{"formula": "a-InGaZnO4 model prepared by cooling at 270 K/ps", "case": "Ga atom (bonded to 4 O; 2.99 Å from the defect) at interstitial H (charge +1; as a hydroxyl; nearest metals Zn at 2.5 Å, Zn at 2.5 Å, In at 2.7 Å, Ga at 3.0 Å and Ga at 3.0 Å)", "xc": "HSE06 on r2SCAN geometries", "remark": "such values missed their lab check; a learned potential made the glass", "⁷¹Ga quadrupole coupling C_Q (eQV_zz/h) [MHz]": -6.8}